We ran AM05 on trigonal Li2BaSrSb2 [No. 164] and found that its elastic stiffness constant C13 is 20.99 GPa, its elastic stiffness constant C33 is 41.32 GPa, its elastic stiffness constant C44 is 28.74 GPa, its VRH Poisson's ratio is 0.191, its longitudinal acoustic velocity (polycrystalline average) is 3.809 km/s and its S-wave velocity of the polycrystalline material is 2.354 km/s.
We ran HSE06 on α-VIr [Cmmm] (-0.5% uniaxial strain along [100]) and found that its computed energy gap is 0.00 eV.
We ran optB88-vdW on monoclinic SnAs [No. 12] and found that its volume is 29.7 A^3/atom.
We ran r²SCAN+D3(BJ) on ZrSnSe4 [P-1] and found that its N(E) within ~0.4 eV of EF is 0.219 states/eV per atom.
When hexagonal ZrPtGe [No. 189] is calculated with MACE-MPA-0 (machine-learned potential) (remark: without LO-TO splitting), the highest Γ-point phonon frequency is 229 1/cm.
When tetragonal PtNi2Zn [No. 119] is calculated with PBEsol+DMFT, the max. long-lived d moment (PM state) is 0.356 μB, the largest instantaneous d-shell moment m_inst is 1.018 μB and the quasiparticle mass enhancement is 2.057.
We ran PBEsol on rhombohedral Ti2Ge5C7 [No. 160] (remark: without LO-TO splitting) and found that its highest Γ-point phonon frequency is 761 1/cm.
When tetragonal LuCo2BGe [No. 107] is calculated with MS2 (remark: doubtful: it includes the strain energy of another functional's geometry), the formation enthalpy is -0.54 eV/atom.
We ran r2SCAN on PdBaAs [P-6m2] (on the lattice of LiBaAs) and found that its N(E) within ~0.2 eV of EF is 0.727 states/eV per atom and its average electron speed at the Fermi level is 3.798 10⁵ m/s.
When trigonal PdTeSe [No. 156] is calculated with optB86b-vdW, the volume is 22.1 A^3/atom.
When rhombohedral Ba3In4O9 [No. 148] is calculated with PBEsol, the wavenumber of the lowest-lying optical phonon at the Brillouin zone centre (negative if imaginary) is -107.5 1/cm, the ⟨ε∞⟩ is 4.831, the mean long-wavelength refractive index is 2.198 and the optical anisotropy Δn (ne − no) is 0.047.
We ran HSE12s on tetragonal Sc2CrAuC [No. 123] (at 4 GPa) (remark: without LO-TO splitting) and found that its highest Γ-point phonon frequency is 762 1/cm.